* SiHMe3 adsorbed on a free monolayer of MoS2, non-dissociative adsorption, θ = 0.72 nm⁻²: r2SCAN+rVV10 min. nonbonded d(H···S), H in adsorbate, S in surface 2.97 angstrom